{"compound": "β-moly disilicide", "system": "rhodium atom occupying a silicon lattice site, 1 of 18 replaced", "method": "DFT-HSE06", "calculated E_LUMO − E_HOMO [eV]": 0.000}
{"compound": "Cd7ZnS5Se3", "space_group": "P3m1, No. 156", "system": "iodine atom occupying a selenium lattice site (site 1 of 3), 1 of 9 replaced", "method": "DFT-PBEsol", "calculated E_LUMO − E_HOMO [eV]": 0.000}
{"compound": "Nb2AsP", "space_group": "C2, No. 5", "system": "antimony atom occupying a phosphorus lattice site (site 2 of 2), 1 of 9 replaced", "method": "optPBE-vdW", "calculated E_LUMO − E_HOMO [eV]": 0.000}
{"compound": "palmierite-type strontium orthovanadate", "system": "cerium atom occupying a strontium lattice site (6-fold site), 1 of 6 replaced", "method": "DFT-HSE06", "calculated E_LUMO − E_HOMO [eV]": 0.000, "total spin magnetic moment of the cell [Bohr magnetons]": 2, "largest local magnetic moment (spin contribution) [Bohr magnetons]": 0.994}
{"compound": "chalcopyrite cadmium germanium diarsenide", "system": "tin atom occupying a cadmium lattice site, 1 of 8 replaced", "method": "DFT-HSE06", "calculated E_LUMO − E_HOMO [eV]": 0.000}
{"compound": "magnesium metasilicate post-perovskite", "space_group": "Cmcm, No. 63", "system": "chromium atom occupying a silicon lattice site, dopant: Cr, 8.33%", "method": "r²SCAN+rVV10", "calculated E_LUMO − E_HOMO [eV]": 0.847}
{"compound": "Rb3PdF5", "space_group": "P4/mbm, No. 127", "system": "bromine atom occupying a fluorine lattice site (next to 4 Rb), 1 of 20 replaced", "method": "mTASK", "calculated E_LUMO − E_HOMO [eV]": 3.221}
{"compound": "Ga4NP3", "space_group": "Cm, No. 8", "system": "silicon atom occupying a phosphorus lattice site (site 6 of 6), 1 of 12 replaced", "method": "DFT-PBEsol", "calculated E_LUMO − E_HOMO [eV]": 0.000}
{"compound": "InCuFe2Se4", "space_group": "I-42m, No. 121", "system": "neutral iron vacancy, 32 atoms per supercell", "method": "DFT-r2SCAN", "remark": "doubtful: the moment doesn't fit the electron count, so bands are partly filled on this k-mesh", "calculated E_LUMO − E_HOMO [eV]": 0.000}
{"compound": "tetragonal sodium aluminium hydride", "system": "neutral hydrogen vacancy, 60 atoms per supercell", "method": "DD-RSH-CAM", "calculated E_LUMO − E_HOMO [eV]": 3.309, "total spin magnetic moment of the cell [Bohr magnetons]": 1, "largest local magnetic moment (spin contribution) [Bohr magnetons]": 0.054}
{"compound": "tungsten(IV) chloride (WCl4)", "space_group": "C2/m, No. 12", "method": "GW (G₀W₀@r²SCAN)", "calculated E_LUMO − E_HOMO [eV]": 1.438}
{"compound": "InGa2As2Sb", "space_group": "I-4m2, No. 119", "system": "magnesium atom occupying a gallium lattice site, 1 of 10 replaced", "method": "DFT-r2SCAN", "calculated E_LUMO − E_HOMO [eV]": 0.000}
{"compound": "PbCdSn2Se4", "space_group": "P2/m", "system": "Cl substituting for Se (next to 1 Cd, 2 Pb and 3 Sn), 1 in 16", "method": "DFT-HSE06", "calculated E_LUMO − E_HOMO [eV]": 0.000}
{"compound": "InSbSe2", "space_group": "R-3m, No. 166", "system": "arsenic atom occupying a selenium lattice site, 1 of 14 replaced", "method": "r²SCAN+D4+SOC", "calculated E_LUMO − E_HOMO [eV]": 0.000}
{"compound": "VWMoMn", "space_group": "F-43m, No. 216", "system": "niobium atom occupying a vanadium lattice site, 1 of 8 replaced", "method": "DFT-HSE06", "calculated E_LUMO − E_HOMO [eV]": 0.095}
{"compound": "In3As2Sb", "space_group": "Pmm2, No. 25", "method": "vdW-DF3-opt1", "calculated E_LUMO − E_HOMO [eV]": 0.000}
{"compound": "tetragonal copper cadmium germanium selenide", "system": "scandium atom occupying a cadmium lattice site, 1 of 5 replaced", "method": "DFT-r2SCAN", "calculated E_LUMO − E_HOMO [eV]": 0.000}
{"compound": "zirconium orthogermanate (ZrGeO4)", "space_group": "C2/c, No. 15", "system": "copper atom occupying a zirconium lattice site, 1 of 4 replaced", "method": "DD-r²SCANH", "remark": "doubtful: the step to a band edge, which was taken from another method's bands, may not hold here", "calculated E_LUMO − E_HOMO [eV]": 0.000}
{"compound": "tetragonal dimagnesium cobalt pentahydride", "system": "iridium atom occupying a cobalt lattice site, 1 of 8 replaced", "method": "DFT-PBEsol", "calculated E_LUMO − E_HOMO [eV]": 0.112}
{"compound": "YSb7", "space_group": "Cm, No. 8", "system": "intermediate defect pair", "method": "DFT-PBEsol", "calculated E_LUMO − E_HOMO [eV]": 0.000}
{"compound": "GeSi7", "space_group": "Pmma, No. 51", "system": "neutral silicon vacancy (site 5 of 5), 32 atoms per supercell", "method": "DFT-PBEsol", "calculated E_LUMO − E_HOMO [eV]": 0.000}
{"compound": "Ga7P3As3Sb", "space_group": "R3m, No. 160", "system": "indium atom occupying a gallium lattice site (site 5 of 7), 1 of 21 replaced", "method": "DFT-PBEsol", "remark": "doubtful: it relaxed to a cell whose proportions differ from the given one's by over 8%", "calculated E_LUMO − E_HOMO [eV]": 0.000}
{"compound": "Ga7PAs2Sb4", "space_group": "Imm2, No. 44", "system": "neutral antimony vacancy (site 1 of 4), 28 atoms per supercell", "method": "DFT-HSE06", "calculated E_LUMO − E_HOMO [eV]": 0.000}
{"compound": "H2VSeO5", "space_group": "P-1, No. 2", "system": "antimony atom occupying a selenium lattice site, 1 of 4 replaced", "method": "DD-PBE0", "calculated E_LUMO − E_HOMO [eV]": 1.843, "total spin magnetic moment of the cell [Bohr magnetons]": 3, "largest local magnetic moment (spin contribution) [Bohr magnetons]": 0.807}
{"compound": "KBa2O6I", "space_group": "R-3, No. 148", "system": "neutral interstitial fluorine, 30 atoms per supercell", "method": "DFT-HSE06", "calculated E_LUMO − E_HOMO [eV]": 2.640, "total spin magnetic moment of the cell [Bohr magnetons]": 1, "largest local magnetic moment (spin contribution) [Bohr magnetons]": 0.508}
{"compound": "gray arsenic", "space_group": "R-3m, No. 166", "method": "PBEsol+D3", "calculated E_LUMO − E_HOMO [eV]": 0.000}
{"compound": "Cu2ZnSnSe4", "space_group": "I-42m", "system": "Fe substituting for Cu, 1 in 10", "method": "r²SCAN+rVV10", "calculated E_LUMO − E_HOMO [eV]": 0.000}
{"compound": "LaAsS", "space_group": "Pnma, No. 62", "system": "tellurium atom occupying a sulfur lattice site, 1 of 8 replaced", "method": "rVV10", "calculated E_LUMO − E_HOMO [eV]": 0.000}
{"compound": "stannite-type Cu2HgSiTe4", "system": "ruthenium atom occupying a copper lattice site, 1 of 8 replaced", "method": "DFT-HSE06", "calculated E_LUMO − E_HOMO [eV]": 0.000}
{"compound": "CrAuF6", "space_group": "R-3, No. 148", "system": "cadmium atom occupying a chromium lattice site, 1 of 4 replaced", "method": "DFT-PBEsol", "calculated E_LUMO − E_HOMO [eV]": 0.000}
{"compound": "AgCuHgSiSe4", "space_group": "I-4, No. 82", "method": "r²SCAN+D3(BJ)", "calculated E_LUMO − E_HOMO [eV]": 0.168}
{"compound": "Cs2TeOF4", "space_group": "Cmcm, No. 63", "system": "antimony atom occupying a tellurium lattice site, 1 of 4 replaced", "method": "DD-r²SCANH", "calculated E_LUMO − E_HOMO [eV]": 4.735, "total spin magnetic moment of the cell [Bohr magnetons]": 1, "largest local magnetic moment (spin contribution) [Bohr magnetons]": 0.136}